r2SCAN+rVV10 gives Nd2Bi [I4/mmm] a total m_s (with SOC, excl. 4f) of 0.91 μB per formula unit.
DFT-r2SCAN predicts that Ti2Al [P63/mmc] has a B_0 of 122 GPa.
DFT-r2SCAN gives HfTiNi [Cmcm] a lightness in the CIE L*a*b* color space of 80, a color coordinate a* of -2, a yellowness (b*) of 4 and a C* value in CIELAB color space of 5.
r2SCAN+rVV10 predicts that C4H12Br4CuN2 [C2/c] has a closest N–H contact distance of 1.03 angstrom, a closest H–C contact distance of 1.09 angstrom, a closest H–Br contact distance of 2.33 angstrom and a closest Cu–Br contact distance of 2.36 angstrom.